Computed values

We ran r2SCAN meta-GGA on Mn2RuSe4 (C2/m, No. 12) and found that its D(EF) is 0.33 per eV per atom.